Simulation summary

Crystal, Theory, Result
β-Al0.5In0.25Ga1.25O3/β-Ga2O3 on β-Ga2O3(−201), a dielectric-dependent hybrid + SOC, conduction band offset E_c(β-Ga2O3) − E_c(β-Al0.5In0.25Ga1.25O3) -0.281 eV; calculated energy gap of β-Al0.5In0.25Ga1.25O3 5.18 eV; calculated energy gap of β-Ga2O3 5.05 eV
InP–InSb0.3125P0.6875 heterointerface grown on InP(001), HSE06 + SOC, conduction band offset E_c(InSb0.3125P0.6875) − E_c(InP) -0.0310 eV; calculated energy gap of InP 1.38 eV
Ga0.25Al0.75N–Ga0.125Al0.875N heterointerface grown on AlN(10−10), HSE06 + SOC, conduction band offset E_c(Ga0.125Al0.875N) − E_c(Ga0.25Al0.75N) 0.188 eV; calculated energy gap of Ga0.25Al0.75N 4.99 eV; calculated energy gap of Ga0.125Al0.875N 5.30 eV
In0.5625Ga0.4375As0.0625P0.9375/Al0.875Ga0.125As on Al0.875Ga0.125As(001), HSE06 + SOC, conduction band offset E_c(Al0.875Ga0.125As) − E_c(In0.5625Ga0.4375As0.0625P0.9375) 0.147 eV; valence band offset E_v(In0.5625Ga0.4375As0.0625P0.9375) − E_v(Al0.875Ga0.125As) 0.0777 eV; calculated energy gap of In0.5625Ga0.4375As0.0625P0.9375 1.76 eV; calculated energy gap of Al0.875Ga0.125As 1.98 eV
GaP–Ga0.625Al0.375P heterointerface grown on Ga0.625Al0.375P(001), HSE06 + SOC, conduction band offset E_c(Ga0.625Al0.375P) − E_c(GaP) -0.188 eV; valence band offset E_v(GaP) − E_v(Ga0.625Al0.375P) 0.233 eV; calculated energy gap of GaP 2.19 eV; calculated energy gap of Ga0.625Al0.375P 2.24 eV
Al0.9375In0.0625N–Ga0.25Al0.75N heterointerface grown on AlN(0001), HSE06 + SOC, conduction band offset E_c(Ga0.25Al0.75N) − E_c(Al0.9375In0.0625N) -0.000932 eV; calculated energy gap of Al0.9375In0.0625N 4.97 eV; calculated energy gap of Ga0.25Al0.75N 5.04 eV
Al0.3125In0.6875As–In0.9375Al0.0625As0.5P0.5 heterointerface grown on In0.75Al0.25As(001), HSE06 + SOC, conduction band offset E_c(In0.9375Al0.0625As0.5P0.5) − E_c(Al0.3125In0.6875As) -0.101 eV; valence band offset E_v(Al0.3125In0.6875As) − E_v(In0.9375Al0.0625As0.5P0.5) 0.0854 eV; calculated energy gap of Al0.3125In0.6875As 0.938 eV; calculated energy gap of In0.9375Al0.0625As0.5P0.5 0.922 eV
Ge–Sn0.125Ge0.875 heterointerface grown on Ge(110), HSE06 + SOC, conduction band offset E_c(Sn0.125Ge0.875) − E_c(Ge) -0.185 eV; valence band offset E_v(Ge) − E_v(Sn0.125Ge0.875) -0.266 eV; calculated energy gap of Ge 0.716 eV; calculated energy gap of Sn0.125Ge0.875 0.266 eV
In0.125Ga0.875As/Al0.25Ga0.75As0.75P0.25 on GaAs(001), HSE06 + SOC, conduction band offset E_c(Al0.25Ga0.75As0.75P0.25) − E_c(In0.125Ga0.875As) 0.438 eV; valence band offset E_v(In0.125Ga0.875As) − E_v(Al0.25Ga0.75As0.75P0.25) 0.280 eV; calculated energy gap of In0.125Ga0.875As 1.09 eV; calculated energy gap of Al0.25Ga0.75As0.75P0.25 1.81 eV
Hg0.3125Cd0.6875S0.875Se0.125–Zn0.4375Cd0.5625S0.6875Te0.3125 heterointerface grown on InP(001), HSE06 + SOC, conduction band offset E_c(Zn0.4375Cd0.5625S0.6875Te0.3125) − E_c(Hg0.3125Cd0.6875S0.875Se0.125) 0.732 eV; calculated energy gap of Hg0.3125Cd0.6875S0.875Se0.125 1.34 eV
InP0.5As0.5–In0.4375Al0.1875Ga0.375As heterointerface grown on In0.75Al0.25As(001), HSE06 + SOC, conduction band offset E_c(In0.4375Al0.1875Ga0.375As) − E_c(InP0.5As0.5) 0.0895 eV; valence band offset E_v(InP0.5As0.5) − E_v(In0.4375Al0.1875Ga0.375As) -0.186 eV; calculated energy gap of InP0.5As0.5 0.815 eV; calculated energy gap of In0.4375Al0.1875Ga0.375As 0.719 eV
Al0.9375Ga0.0625As0.0625P0.9375–GaP0.8125As0.1875 heterointerface grown on GaAs(001), HSE06 + SOC, conduction band offset E_c(GaP0.8125As0.1875) − E_c(Al0.9375Ga0.0625As0.0625P0.9375) 0.379 eV; valence band offset E_v(Al0.9375Ga0.0625As0.0625P0.9375) − E_v(GaP0.8125As0.1875) -0.613 eV; calculated energy gap of Al0.9375Ga0.0625As0.0625P0.9375 1.87 eV; calculated energy gap of GaP0.8125As0.1875 1.63 eV
In0.1875Al0.25Ga0.5625P–Ga0.875Al0.125P heterointerface grown on Al0.5625Ga0.4375P(001), HSE06 + SOC, conduction band offset E_c(Ga0.875Al0.125P) − E_c(In0.1875Al0.25Ga0.5625P) 0.114 eV; valence band offset E_v(In0.1875Al0.25Ga0.5625P) − E_v(Ga0.875Al0.125P) 0.000564 eV; calculated energy gap of In0.1875Al0.25Ga0.5625P 2.09 eV; calculated energy gap of Ga0.875Al0.125P 2.21 eV
Ga0.0625Al0.9375P–GaP heterointerface grown on GaAs0.5P0.5(110), HSE06 + SOC, conduction band offset E_c(GaP) − E_c(Ga0.0625Al0.9375P) 0.505 eV; valence band offset E_v(Ga0.0625Al0.9375P) − E_v(GaP) -0.570 eV; calculated energy gap of Ga0.0625Al0.9375P 2.17 eV; calculated energy gap of GaP 2.10 eV
In0.3125Al0.625Ga0.0625As–GaP0.1875As0.8125 heterointerface grown on GaAs(001), HSE06 + SOC, conduction band offset E_c(GaP0.1875As0.8125) − E_c(In0.3125Al0.625Ga0.0625As) -0.132 eV; valence band offset E_v(In0.3125Al0.625Ga0.0625As) − E_v(GaP0.1875As0.8125) -0.177 eV; calculated energy gap of In0.3125Al0.625Ga0.0625As 1.77 eV; calculated energy gap of GaP0.1875As0.8125 1.46 eV
Ga0.5625In0.4375P–GaP0.625As0.375 heterointerface grown on AlP0.875Sb0.125(001), HSE06 + SOC, conduction band offset E_c(GaP0.625As0.375) − E_c(Ga0.5625In0.4375P) 0.0646 eV; valence band offset E_v(Ga0.5625In0.4375P) − E_v(GaP0.625As0.375) -0.154 eV; calculated energy gap of Ga0.5625In0.4375P 2.05 eV; calculated energy gap of GaP0.625As0.375 1.96 eV
Ga0.5In0.5P–Al0.6875Ga0.3125As0.4375P0.5625 heterointerface grown on GaAs0.5P0.5(001), HSE06 + SOC, conduction band offset E_c(Al0.6875Ga0.3125As0.4375P0.5625) − E_c(Ga0.5In0.5P) -0.180 eV; valence band offset E_v(Ga0.5In0.5P) − E_v(Al0.6875Ga0.3125As0.4375P0.5625) 0.228 eV; calculated energy gap of Ga0.5In0.5P 2.00 eV; calculated energy gap of Al0.6875Ga0.3125As0.4375P0.5625 2.05 eV
Al0.5Ga0.5As0.625Sb0.375–InP heterointerface grown on InP(001), HSE06 + SOC, conduction band offset E_c(InP) − E_c(Al0.5Ga0.5As0.625Sb0.375) -0.584 eV; valence band offset E_v(Al0.5Ga0.5As0.625Sb0.375) − E_v(InP) 0.580 eV; calculated energy gap of Al0.5Ga0.5As0.625Sb0.375 1.39 eV; calculated energy gap of InP 1.38 eV
Zn0.375Cd0.625Se/Cd0.5625Mg0.4375S0.1875Se0.8125 on Zn0.625Cd0.375Se(001), HSE06 + SOC, conduction band offset E_c(Cd0.5625Mg0.4375S0.1875Se0.8125) − E_c(Zn0.375Cd0.625Se) 0.276 eV; valence band offset E_v(Zn0.375Cd0.625Se) − E_v(Cd0.5625Mg0.4375S0.1875Se0.8125) 0.404 eV; calculated energy gap of Zn0.375Cd0.625Se 1.60 eV; calculated energy gap of Cd0.5625Mg0.4375S0.1875Se0.8125 2.28 eV
GaAs–GaP heterointerface grown on GaAs0.5P0.5(110), HSE06 + SOC, conduction band offset E_c(GaP) − E_c(GaAs) 0.110 eV; valence band offset E_v(GaAs) − E_v(GaP) 0.559 eV; calculated energy gap of GaAs 1.43 eV; calculated energy gap of GaP 2.10 eV
MgTe0.625S0.375–ZnTe heterointerface grown on GaSb(001), HSE06 + SOC, conduction band offset E_c(ZnTe) − E_c(MgTe0.625S0.375) -0.00388 eV; valence band offset E_v(MgTe0.625S0.375) − E_v(ZnTe) -0.806 eV; calculated energy gap of MgTe0.625S0.375 2.77 eV; calculated energy gap of ZnTe 1.96 eV
Zn0.5625Cd0.4375S/Zn0.6875Mg0.3125S0.5625Se0.4375 on MgS0.6875Se0.3125(001), HSE06 + SOC, conduction band offset E_c(Zn0.6875Mg0.3125S0.5625Se0.4375) − E_c(Zn0.5625Cd0.4375S) 0.431 eV; valence band offset E_v(Zn0.5625Cd0.4375S) − E_v(Zn0.6875Mg0.3125S0.5625Se0.4375) -0.0505 eV; calculated energy gap of Zn0.5625Cd0.4375S 2.49 eV; calculated energy gap of Zn0.6875Mg0.3125S0.5625Se0.4375 2.88 eV
Cd0.3125Zn0.6875Se–Zn0.5625Cd0.1875Mg0.25S0.4375Se0.125Te0.4375 heterointerface grown on Zn0.75Cd0.25Se(001), HSE06 + SOC, conduction band offset E_c(Zn0.5625Cd0.1875Mg0.25S0.4375Se0.125Te0.4375) − E_c(Cd0.3125Zn0.6875Se) 0.437 eV; valence band offset E_v(Cd0.3125Zn0.6875Se) − E_v(Zn0.5625Cd0.1875Mg0.25S0.4375Se0.125Te0.4375) -0.334 eV; calculated energy gap of Cd0.3125Zn0.6875Se 1.91 eV; calculated energy gap of Zn0.5625Cd0.1875Mg0.25S0.4375Se0.125Te0.4375 2.01 eV
In0.5Ga0.5As0.3125P0.6875/In0.25Al0.4375Ga0.3125As on In0.25Al0.75As(001), HSE06 + SOC, conduction band offset E_c(In0.25Al0.4375Ga0.3125As) − E_c(In0.5Ga0.5As0.3125P0.6875) 0.141 eV; valence band offset E_v(In0.5Ga0.5As0.3125P0.6875) − E_v(In0.25Al0.4375Ga0.3125As) -0.00714 eV; calculated energy gap of In0.5Ga0.5As0.3125P0.6875 1.41 eV; calculated energy gap of In0.25Al0.4375Ga0.3125As 1.54 eV